ZrTe2–monolayer ZrSe3 interface
functional: r2SCAN+rVV10
work per unit area to rigidly separate the interface: 0.261 J/m^2
interfacial separation d_int: 3.568 Å
contact work function: 5.020 eV
sheet-induced vacuum level shift: -0.035 eV

tetragonal AgAlSe2(103)/tetragonal AgAlS2(103) junction
functional: r2SCAN+rVV10 with dielectric-dependent hybrid r2SCAN band edges
remark: not checked against measurements
VBO (AgAlSe2 relative to AgAlS2): 0.65 eV
CBO (AgAlSe2 relative to AgAlS2): -0.37 eV

trigonal La2O3(01-11)/hexagonal AlN(11-20) junction
functional: r2SCAN+rVV10 with HSE06 band edges
VBO (La2O3 relative to AlN): -1.02 eV
CBO (La2O3 relative to AlN): -1.39 eV

WNi4 on AlGaN2(0001)
functional: r2SCAN
γ_int: 1.81 J/m^2